| compound | system | theory | remark | change in initial-state Al 2p binding energy caused by the defect at one atom 3.6 Å from its centre [eV] |
|---|---|---|---|---|
| amorphous Al2O3 on amorphous InGaZnO4 | O vacancy with added N (charge 0; spin moment 1 μB; 1.4 Å into the amorphous Al2O3 from the interface; nearest its centre are N at 0.0 Å, Al at 1.8 Å and Al at 1.9 Å) in a stack | PBEsol on HSE06 geometries | atoms' shifts narrowly missed their lab check; one small model of the interface | 0.03 |